{"compound": "Pb₆SSe₃Te₂", "space_group": "P3m1", "method": "DFT-r2SCAN", "remark": "without LO-TO splitting", "ω_max(Γ) [1/cm]": 199}
{"compound": "magnesium silicon nitride", "space_group": "P3m1", "method": "PBE+D3(BJ)", "E_f [eV/atom]": -1.05}
{"compound": "MnNi₂Ge₂", "space_group": "Cmcm", "method": "DFT-PBE", "cell length a [Å]": 4.100, "length of lattice vector b [Å]": 6.991, "length of lattice vector c [Å]": 9.926, "volumetric mass density [g/cm3]": 7.415, "mean NN distance [Å]": 2.402, "smallest first-neighbour distance of nickel [Å]": 2.338}
{"compound": "ZrPtNiSi2", "space_group": "I-4m2", "method": "DFT-PBE", "atomic volume [A^3/atom]": 15.1}
{"compound": "NbVW₂", "space_group": "P2/m", "system": "ε_[010] = -2.4%, uniaxial", "method": "SevenNet-l3i5 (machine-learned potential)", "atomic volume [A^3/atom]": 15.9}
{"compound": "rocksalt boron nitride", "method": "DFT-PBEsol", "volumetric mass density [g/cm3]": 3.899, "mean NN distance [Å]": 1.742, "cell length a [Å]": 3.484, "d_min(B–any atom) [Å]": 1.742, "observed": "BN (phase not stated): density = 2.25 g/cm³ (ceramic, 0 to 5% porosity)"}
{"compound": "wurtzite ZnSe", "space_group": "P63mc", "system": "+1% uniaxial strain along [0001]", "method": "DFT-PBEsol", "remark": "doubtful", "static dielectric constant ε0": 10.1, "observed": "unstrained ZnSe (F-43m): static permittivity = 9.2 (300 K)"}
{"compound": "HfZrTaN₃", "space_group": "P3m1", "system": "P = 20 GPa", "method": "DFT-PBE", "ΔV/V0 [%]": -6.121}
{"compound": "BaCaTi2O6", "space_group": "P4mm", "method": "DFT-PBE", "E_f [eV/atom]": -3.09}
{"compound": "WO3", "space_group": "P4/nmm", "method": "DFT-r2SCAN", "compression modulus [GPa]": 170, "observed": "WO3 (P21/c): bulk modulus = 27 GPa"}
{"compound": "ordered Ga₁.₅Al₀.₅O₃", "space_group": "R3", "method": "DFT-PBE", "CBM effective mass [m0]": 0.26}
{"compound": "InCuO", "space_group": "Aem2", "system": "ε_[100] = -3%, uniaxial", "method": "DFT-PBEsol", "DOS within ~0.4 eV of EF [states/eV per atom]": 0.195}